Simulation summary

Ru5Pt (space group P-6m2, No. 187) by PBE+SOC -> calculated energy band gap 0.0 eV
Pt2Mo-type VNi2, P = 1.5 GPa by TPSS -> mean density of states in a window of roughly ±0.2 eV centred on EF 0.884 states/eV per atom, mean magnitude of the group velocity on the Fermi surface 3.397 10⁵ m/s
GeNiSi (space group F-43m) by MACE-MPA-0 (machine-learned potential) (remark: without LO-TO splitting) -> highest optical phonon frequency at Γ 252 cm-1
YAlN2 (space group R-3m, No. 166) by DFT (LDA) (remark: without LO-TO splitting) -> highest optical phonon frequency at Γ 637 cm-1
ScBa2BiO6 (space group P4/mmm, No. 123) by MACE-MPA-0 (machine-learned potential) -> lowest zone-centre optic mode frequency (negative when imaginary) 67.81 cm-1
VTa (space group P-3m1) by PBE+D3(BJ)-ATM+SOC -> mean density of states in a window of roughly ±0.2 eV centred on EF 1.601 states/eV per atom, mean magnitude of the group velocity on the Fermi surface 2.151 10⁵ m/s
ordered Zr0.5Ti0.5O2 (space group I-4m2, No. 119), +3% [001] uniaxial strain, lateral dimensions fixed by DFT-PBE -> mh* (harmonic average over directions) 3.551 m₀, strain energy 6.868 meV/atom, uniaxial normal stress (compression negative) 5.932 GPa
Co2NiCu (space group Cm, No. 8) by DFT-r2SCAN -> mean density of states in a window of roughly ±0.2 eV centred on EF 0.909 states/eV per atom, mean magnitude of the group velocity on the Fermi surface 2.993 10⁵ m/s, spin polarisation of the electronic states near the Fermi level -68.30 %, highest spin magnetic moment among all atomic sites 1.956 Bohr magnetons
Mo3ReS8 (space group P-6m2, No. 187), P = 0.5 GPa by DFT (LDA) -> mean density of states in a window of roughly ±0.4 eV centred on EF 0.250 states/eV per atom
Au2Ga5 (space group I4/mmm, No. 139), P = 8 GPa by DFT-PBE -> volume per atom 17 Å^3/atom
Zr2V3N5 (space group R-3m, No. 166), -0.75% [0001] uniaxial strain by DFT-PBE -> a-axis lattice constant 3.080 Å, cell length c 36.73 Å, theoretical density 6.692 g/cc, average nearest-neighbour interatomic distance 2.142 Å, shortest bond length from V to its first coordination sphere 2.096 Å, first-shell V bond distance (max.) 2.115 Å
LuInO3 (space group P63/mmc, No. 194) by SevenNet-0 (machine-learned potential) -> E_form -2.6 eV per atom
ordered Mn3P0.5As1.5 (space group Cmc21, No. 36) by DFT-PBE -> a-axis lattice constant 3.355 Å, cell parameter along the b axis 12.94 Å, cell length c 12.73 Å
Na4BaS2Cl2 (space group P4/mmm, No. 123) by DFT-PBEsol -> E_form -1.4 eV per atom
Ru (space group I4/mmm, No. 139) by LDA (VWN) -> mean density of states in a window of roughly ±0.4 eV centred on EF 1.990 states/eV per atom
vacancy-ordered double perovskite Cs2SnI6, +2% [001] uniaxial strain by DFT-r2SCAN (remark: without LO-TO splitting) -> highest optical phonon frequency at Γ 160 cm-1